| compound | symmetry | system | functional | result | experiment |
|---|---|---|---|---|---|
| CdNiMgLu2 | Cmcm | - | r²SCAN | calculated bandgap energy 0.00 eV | - |
| GeF2 | P212121 | - | r2SCAN+rVV10 | enthalpy of formation -2.20 eV per atom | formation enthalpy = -157.35 kcal/mol (298 K) |
| VRu2Sb | Fm-3m | - | r²SCAN | site magnetic moment (max.) 1.89 μB; net magnetization 0.00 T; min(E_non-FM) − E_FM -36 meV per magnetic atom | - |
| CoTcZr2 | Fm-3m | - | r²SCAN | enthalpy of formation -0.39 eV per atom | - |
| HgHf2 | I4/mmm | - | r2SCAN+rVV10 | mean atomic volume 21.2 Å^3/atom | - |
| Ta9P | P4/nmm | - | r2SCAN+rVV10 | mean atomic volume 17.4 Å^3/atom | - |
| ReRh2Ir | P3m1 | - | r²SCAN | enthalpy of formation -0.13 eV per atom | - |
| Sc3InO | Pm-3m | (111) surface | r²SCAN | surface energy γ 1.26 J/m² | - |